{"compound": "LiC", "space_group": "Immm", "system": "phosphorus substituting for carbon, substituted fraction x = 1/16", "method": "r2SCAN", "substitution energy [eV]": 1.67}
{"compound": "LiAuS", "space_group": "Fddd", "system": "zinc substituting for lithium, substituted fraction x = 1/8", "method": "PBE+D3", "remark": "doubtful: it includes the strain energy of another functional's geometry", "substitution energy [eV]": 2.37}
{"compound": "tungsten disulfide (WS₂)", "system": "bromine substituting for sulfur in a sheet, substituted fraction x = 1/24", "method": "PET-OMat-S (machine-learned potential)", "substitution energy [eV]": 1.21}
{"compound": "BaSrNBr", "space_group": "R3m", "system": "carbon substituting for nitrogen, substituted fraction x = 1/7", "method": "PW91", "remark": "doubtful: it includes the strain energy of another functional's geometry", "substitution energy [eV]": 3.76}
{"compound": "AgLi₅AlSn", "space_group": "R3m", "system": "lead substituting for silver, substituted fraction x = 1/4", "method": "PBE+D3(BJ)", "remark": "doubtful: it includes the strain energy of another functional's geometry", "substitution energy [eV]": 0.45}
{"compound": "MnHg₂S₃", "space_group": "I-4m2", "system": "phosphorus substituting for sulfur (next to 2 Hg and 2 Mn), substituted fraction x = 1/12", "method": "MACE-MPA-0 (machine-learned potential)", "substitution energy [eV]": 1.02}
{"compound": "delta-titanium hydride", "system": "lead substituting for titanium, substituted fraction x = 1/8", "method": "r2SCAN", "substitution energy [eV]": 4.93}
{"compound": "SnPtS₂Se₂", "space_group": "Pm", "system": "bismuth substituting for selenium (next to 1 Pt and 2 Sn), substituted fraction x = 1/8", "method": "PBE+D3(BJ)", "substitution energy [eV]": 1.17}
{"compound": "TiSnSe4", "space_group": "P-3m1", "system": "Br substituting for Se (next to 3 Ti), 1 in 16", "method": "PET-OMAD-S (machine-learned potential)", "remark": "doubtful: it includes the strain energy of another functional's geometry", "substitution energy [eV]": -0.55}
{"compound": "HfZr5N6", "space_group": "P2/m", "system": "O substituting for N (site 2 of 4), 1 in 12", "method": "r2SCAN", "substitution energy [eV]": -1.30}
{"compound": "NaAgSc₂Te₄", "space_group": "P4/mmm", "system": "iodine substituting for tellurium (next to 2 Ag and 4 Sc), substituted fraction x = 1/16", "method": "AM05", "remark": "doubtful: it includes the strain energy of another functional's geometry", "substitution energy [eV]": 0.34}
{"compound": "In₄AlSb₅", "space_group": "Cm", "system": "silicon substituting for indium (site 1 of 4), substituted fraction x = 1/12", "method": "LDA", "remark": "doubtful: it includes the strain energy of another functional's geometry", "substitution energy [eV]": 1.07}